First-principles data

Compound; Space group; Case; Method; Remark; Result; experiment
Sn3TeSe5; P3m1; -; optB86b-vdW; -; density of states within about 0.2 eV of the Fermi level 0.189 states/eV per atom; -
ordered VS1.5Te0.5; P3m1; cell parameters taken from Mo2S3Te; PBE+D3(BJ); -; "density of states within about 0.2 eV of the Fermi level 0.580 states/eV per atom; spin polarisation near the Fermi level -49.61 %; largest spin moment on one atom 0.770 μB"; -
MnCoAgSn; F-43m; +1.6% uniaxial strain parallel to [111]; SCAN; -; "density of states within about 0.2 eV of the Fermi level 0.361 states/eV per atom; mean Fermi velocity 6.475 10⁵ m/s; spin polarisation near the Fermi level -36.58 %; largest spin moment on one atom 4.020 μB"; -
Mo2MnB2; P4/mbm; -; PBEsol; not the ground state; "density of states within about 0.2 eV of the Fermi level 0.511 states/eV per atom; spin polarisation near the Fermi level 4.19 %; largest spin moment on one atom 1.953 μB"; -
CuSn3O4; P4mm; -; r2SCAN+D3(BJ); -; density of states within about 0.2 eV of the Fermi level 0.197 states/eV per atom; -
TaV2N3; Cm; -; revTPSS; -; density of states within about 0.2 eV of the Fermi level 0.110 states/eV per atom; -
Mn2NiCuSb2; R3m; +1.6% uniaxial strain parallel to [0001]; PBE; -; "density of states within about 0.2 eV of the Fermi level 0.340 states/eV per atom; spin polarisation near the Fermi level 6.27 %; largest spin moment on one atom 3.998 μB"; -
TiWN; Cmmm; -; PBEsol; -; density of states within about 0.2 eV of the Fermi level 0.632 states/eV per atom; -
FeCoB2; Amm2; -; PBEsol; -; "density of states within about 0.2 eV of the Fermi level 0.631 states/eV per atom; mean Fermi velocity 2.070 10⁵ m/s; spin polarisation near the Fermi level -34.61 %; largest spin moment on one atom 1.113 μB"; -
inverse Heusler Mn2CoGe; F-43m; -0.5% uniaxial strain parallel to [001]; SCAN; doubtful; "density of states within about 0.2 eV of the Fermi level 0.438 states/eV per atom; mean Fermi velocity 2.836 10⁵ m/s; spin polarisation near the Fermi level 98.12 %; largest spin moment on one atom 3.201 μB"; -
Mn2CoGaN; P4/mmm; under +4.5% shear between [100] and [001]; PBE; -; "density of states within about 0.2 eV of the Fermi level 0.858 states/eV per atom; spin polarisation near the Fermi level 4.28 %; largest spin moment on one atom 1.423 μB; energy relative to the unstrained cell 5.496 meV/atom; shear stress 3.555 GPa"; -
Zr3WRu2Si3; Amm2; (100) in-plane biaxial strain of +1.5%; PBEsol; -; "density of states within about 0.2 eV of the Fermi level 0.353 states/eV per atom; energy relative to the unstrained cell 6.336 meV/atom; mean in-plane stress, positive in tension 4.408 GPa"; -
Fe3CoMn3; Cm; (100) in-plane biaxial strain of -1%; r2SCAN; doubtful; "density of states within about 0.2 eV of the Fermi level 1.438 states/eV per atom; energy relative to the unstrained cell 2.921 meV/atom; mean in-plane stress, positive in tension -4.746 GPa"; -
α′-CoFe; -; external pressure of 3 GPa; rSCAN; -; "density of states within about 0.2 eV of the Fermi level 0.389 states/eV per atom; mean Fermi velocity 5.416 10⁵ m/s; spin polarisation near the Fermi level -30.08 %; largest spin moment on one atom 3.025 μB"; Fe0.5Co0.5 (B2, Pm-3m) at ambient pressure: ordered moment 3 μB (for Fe, ordered alloy, approximate value, polarised neutron diffraction)
Mo2CoNiSi2; R-3m; -; optB88-vdW; -; density of states within about 0.2 eV of the Fermi level 0.648 states/eV per atom; -
Co2Cu3; R-3m; -; LDA; -; "density of states within about 0.2 eV of the Fermi level 0.961 states/eV per atom; spin polarisation near the Fermi level -58.21 %; largest spin moment on one atom 1.420 μB"; -
Ni3Pb2; R-3m; -; LDA; -; density of states within about 0.2 eV of the Fermi level 0.709 states/eV per atom; -
InPN2; P3m1; -; PBE; -; "density of states within about 0.2 eV of the Fermi level 0.229 states/eV per atom; mean Fermi velocity 4.820 10⁵ m/s"; -
PtPb; P63/mmc; -; PBEsol; -; "density of states within about 0.2 eV of the Fermi level 0.473 states/eV per atom; mean Fermi velocity 8.421 10⁵ m/s"; -
Si7C; P-43m; +1% uniaxial strain parallel to [001]; PBE; -; "density of states within about 0.2 eV of the Fermi level 0.048 states/eV per atom; energy relative to the unstrained cell 0.760 meV/atom; uniaxial stress, positive in tension 1.435 GPa"; -
TiMoN2; R-3m; -; rSCAN; -; "density of states within about 0.2 eV of the Fermi level 0.501 states/eV per atom; mean Fermi velocity 5.495 10⁵ m/s"; -
IrPt2NiSi4; Pm; (100) in-plane biaxial strain of +3%; LDA; -; "density of states within about 0.2 eV of the Fermi level 0.286 states/eV per atom; energy relative to the unstrained cell 25.69 meV/atom; mean in-plane stress, positive in tension 9.412 GPa"; -
RhCo; P-6m2; (0001) in-plane biaxial strain of +3%; rev-vdW-DF2; -; "density of states within about 0.2 eV of the Fermi level 1.279 states/eV per atom; mean Fermi velocity 3.184 10⁵ m/s; spin polarisation near the Fermi level -5.74 %; largest spin moment on one atom 1.900 μB; energy relative to the unstrained cell 29.88 meV/atom; mean in-plane stress, positive in tension 11.87 GPa"; -
Ga5Sb4Bi; I-4m2; cell parameters taken from In5Sb4Bi; PBEsol; doubtful; density of states within about 0.2 eV of the Fermi level 0.120 states/eV per atom; -